Calculated properties

According to PBEsol+SOC, Mg_Mn in Al2Au4Mn (I4/mmm) (sublattice concentration 1/4) has a D(E) averaged from about 0.4 eV below to about 0.4 eV above EF of 0.396 states/eV per atom, a total magnetic moment per cell of 3.697 Bohr magnetons, a maximum local spin moment of 3.567 Bohr magnetons and a maximum absolute local orbital moment of 0.022 Bohr magnetons.

At the BLYP level, Au_Pt (10-fold site) in Fe3C-type Pt3Si (8.33% Au doping) shows a D(E) averaged from about 0.4 eV below to about 0.4 eV above EF of 0.330 states/eV per atom.

At the AM05 level, BiScSe (P4/nmm) shows a D(E) averaged from about 0.4 eV below to about 0.4 eV above EF of 0.539 states/eV per atom.

At the r2SCAN meta-GGA level, O_S (site 2 of 3) in Cr5S8 (C2/m) (sublattice concentration 1/16) (remark: not the ground state) shows a D(E) averaged from about 0.4 eV below to about 0.4 eV above EF of 0.336 states/eV per atom, a spin polarization near the Fermi level of 95.04 %, a total magnetic moment per cell of 28 Bohr magnetons and a maximum local spin moment of 2.948 Bohr magnetons.

At the r2SCAN meta-GGA level, Vac_Ge^× (next to 8 Ti and 2 W) in WTi4Ge3 (C2/c) (32 atoms per supercell) shows a D(E) averaged from about 0.4 eV below to about 0.4 eV above EF of 0.789 states/eV per atom.

At the r2SCAN meta-GGA level, Co_Ru^× in Ni3Co4Ru (Pmmm) (32 atoms per supercell) shows a D(E) averaged from about 0.4 eV below to about 0.4 eV above EF of 0.879 states/eV per atom, a spin polarization near the Fermi level of -58.91 %, a total magnetic moment per cell of 45.79 Bohr magnetons and a maximum local spin moment of 2.046 Bohr magnetons.

According to r²SCAN+rVV10, Vac_Ni^× (next to 1 Ge and 11 Ni) in Ni8Ge (I4/mmm) (27 atoms per supercell) has a D(E) averaged from about 0.4 eV below to about 0.4 eV above EF of 1.055 states/eV per atom, a total magnetic moment per cell of 11.81 Bohr magnetons and a maximum local spin moment of 0.653 Bohr magnetons.

At the DFT (PBEsol) level, Ag2Pd2Sr7 (Imm2) shows a D(E) averaged from about 0.4 eV below to about 0.4 eV above EF of 0.596 states/eV per atom.

According to r²SCAN+D3(BJ)-ATM+SOC, Ga_Zn in ZnAuLaAs2 (P3m1) (sublattice concentration 1/9) has a D(E) averaged from about 0.4 eV below to about 0.4 eV above EF of 0.143 states/eV per atom.

At the HSE06 hybrid DFT level, Vac_La^× (site 1 of 2) in La3PSe2 (Immm) (30 atoms per supercell) shows a D(E) averaged from about 0.4 eV below to about 0.4 eV above EF of 0.333 states/eV per atom.

At the optPBE-vdW level, Ni5Co3 (Pmm2) shows a D(E) averaged from about 0.4 eV below to about 0.4 eV above EF of 1.265 states/eV per atom, a spin polarization near the Fermi level of -65.66 % and a maximum local spin moment of 1.675 Bohr magnetons.

At the BEEF-vdW level, Zn_Sn in Ti4C2GeSn (P-6m2) (sublattice concentration 1/4) shows a D(E) averaged from about 0.4 eV below to about 0.4 eV above EF of 0.432 states/eV per atom.

At the MS0 level, Mo3Cr6V3Ge4 (P1) shows a D(E) averaged from about 0.4 eV below to about 0.4 eV above EF of 0.603 states/eV per atom.

According to rMS-RPBEl, ZnRhSb (F-43m) has a D(E) averaged from about 0.4 eV below to about 0.4 eV above EF of 0.540 states/eV per atom.

At the rMGGAC level, Ir_Al^× in AlIrTa (P-62m) (27 atoms per supercell) shows a D(E) averaged from about 0.4 eV below to about 0.4 eV above EF of 0.373 states/eV per atom.

At the DFT (PBEsol) level, InAgSeTe (R3m) shows a D(E) averaged from about 0.4 eV below to about 0.4 eV above EF of 0.286 states/eV per atom.

According to r2SCAN meta-GGA, I substituting for Te (next to 1 Bi and 5 Sn) in Sn4BiTe5 (I4/m) (1 in 15) has a D(E) averaged from about 0.4 eV below to about 0.4 eV above EF of 0.437 states/eV per atom.

According to HSEsol, Ti substituting for V in TaVPd6 (P4/mmm) (1 in 4) has a D(E) averaged from about 0.4 eV below to about 0.4 eV above EF of 0.303 states/eV per atom, a total magnetic moment per cell of 7.804 Bohr magnetons and a maximum local spin moment of 2.365 Bohr magnetons.

According to HSE06 hybrid DFT, InAlSb2 (Amm2) (remark: doubtful: the cells may differ in a second way, such as a distortion that only some of them made, so their differences needn't come from the stated change) has a D(E) averaged from about 0.4 eV below to about 0.4 eV above EF of 0.314 states/eV per atom.

At the optB86b-vdW level, ZrHf4Se5Te5 (P3m1) shows a D(E) averaged from about 0.4 eV below to about 0.4 eV above EF of 0.257 states/eV per atom.

According to DFT (PBEsol), Vac_Cu^× in AlZn2Cu (I4/mmm) (36 atoms per supercell) has a D(E) averaged from about 0.4 eV below to about 0.4 eV above EF of 0.328 states/eV per atom.

According to WC, Ta_V in quadruple perovskite V4Pd3CaO12 (sublattice concentration 1/8) has a D(E) averaged from about 0.4 eV below to about 0.4 eV above EF of 0.426 states/eV per atom, a spin polarization near the Fermi level of 57.98 %, a total magnetic moment per cell of 7.778 Bohr magnetons and a maximum local spin moment of 1.076 Bohr magnetons.

At the DFT (PBEsol) level, Cd_Ag in Ag3CrSe4 (P-43m) (16.7% Cd doping) shows a D(E) averaged from about 0.4 eV below to about 0.4 eV above EF of 0.318 states/eV per atom, a spin polarization near the Fermi level of 70.14 %, a total magnetic moment per cell of 3.022 Bohr magnetons and a maximum local spin moment of 1.785 Bohr magnetons.

According to WC, Y5LaAsP5 (P1) has a D(E) averaged from about 0.4 eV below to about 0.4 eV above EF of 0.137 states/eV per atom.

At the DFT (PBEsol) level, Mo substituting for Pt in PtCu3 (Pm-3m) (1 in 8) shows a D(E) averaged from about 0.4 eV below to about 0.4 eV above EF of 0.541 states/eV per atom.

According to optB88-vdW, NiHfP (Pnma) has a D(E) averaged from about 0.4 eV below to about 0.4 eV above EF of 0.492 states/eV per atom.

At the DFT (PBEsol) level, a neutral Zn-on-Au antisite in Ca2Au3Zn6 (P31m) (33-atom cell) shows a D(E) averaged from about 0.4 eV below to about 0.4 eV above EF of 0.404 states/eV per atom.

At the r2SCAN meta-GGA level, P_C in InSc3C (R-3m) (sublattice concentration 1/7) shows a D(E) averaged from about 0.4 eV below to about 0.4 eV above EF of 0.264 states/eV per atom.

At the HSE06 hybrid DFT level, Ar_i^× in Ga2In9Mg (P4/mmm) (24 atoms per supercell) shows a D(E) averaged from about 0.4 eV below to about 0.4 eV above EF of 0.349 states/eV per atom.

According to DFT (PBEsol), Ge substituting for Ga (5-fold site) in LaZnGa3 (I4mm) (1 in 15) has a D(E) averaged from about 0.4 eV below to about 0.4 eV above EF of 0.297 states/eV per atom.

At the HISS level, V substituting for Ti in TiCr2 (Fd-3m) (1 in 8) shows a D(E) averaged from about 0.4 eV below to about 0.4 eV above EF of 0.343 states/eV per atom.

At the r²SCAN+SOC level, Rh_Ti in SnTi3 (Pm-3m) (sublattice concentration 1/24) shows a D(E) averaged from about 0.4 eV below to about 0.4 eV above EF of 1.328 states/eV per atom.